Q: What does DFT-PBEsol give for the band of the O-H stretch of weakly hydrogen-bonded OH bonded to Si (one mode per cell) at the reacting site after the step Ga-O-H* + HfCl4 → Ga-O-HfCl3* + HCl (earlier: GaMe3 binds at O-H and loses Me as CH4, then H2O replaces the grafted group's Me with OH, releasing CH4 (twice)) on α-cristobalite SiO2(101) surface with 4.9 single silanol groups per nm² (1.6 nm² cell) (remark: such values missed their lab check in r2SCAN+rVV10; another conformer than in r2SCAN+rVV10; the product may have lower forms)?
A: The harmonic wavenumber is 3461 cm-1.